DFT results

| formula | space group | case | functional | remark | result |
|---|---|---|---|---|---|
| ordered In0.25Ga0.75P0.25As0.75 | R3m | +2% uniaxial strain along [1-100] | r2SCAN | - | lowest optical-branch frequency at the BZ center (negative for an imaginary mode) 43.79 cm^-1 |
| Ta8Ni3C | P422 | - | PBEsol | without LO-TO splitting | highest-frequency Γ mode without LO–TO splitting 356 cm^-1 |
| Rb2PtF6 | Fm-3m | - | HSE06 | - | computed minimum direct band gap 5.023 eV |
| Hf4CN3 | Pmmm | - | HSE06 | - | computed band gap 0.00 eV |
| Cr7Ge | Pm-3 | +1% biaxial strain in the (001) plane | r2SCAN | without LO-TO splitting | highest-frequency Γ mode without LO–TO splitting 327 cm^-1 |
| VRuCoSi3 | R3m | at 3 GPa | WC | - | density of electronic states g(E) within roughly 0.2 eV on either side of the Fermi level 0.667 states/eV per atom |
| BaPb3Se4 | Cmmm | on the lattice of SrPb3Se4 | r2SCAN | without LO-TO splitting | highest-frequency Γ mode without LO–TO splitting 161 cm^-1 |
| Li2RaSiSe4 | I-42m | - | MS0 | - | m_e* 0.42 m_e |